Compound; System; Functional; Remark; ¹⁷O NMR quadrupolar coupling parameter C_Q [MHz]
InGaZnO₄ in the amorphous state; O atom (bonded to 2 In, 1 Ga and 1 Zn at 2.02 to 2.27 Å), sample 7, generated by quenching, no defect introduced; r²SCAN with semicore states; "such values missed their lab check; a learned potential made the glass"; 2.84